First-principles data

hydroxylated α-quartz SiO2(0001) (9.7 geminal OH/nm²), C atom (in C12H31N4W; bonded to 3 H and C; one of 6 alike) of reacted W(NtBu)2(NMe2)2 (turned into C12H31N4W (with H from the slab, on O)), at a coverage of 0.70/nm² by HSE06 ΔSCF on r²SCAN+rVV10 geometries (remark: not checked against measurements; other products may be lower) => core-level C 1s binding-energy shift (relative to C bonded to 3 H and C in gaseous W(NtBu)2(NMe2)2) 0.18 eV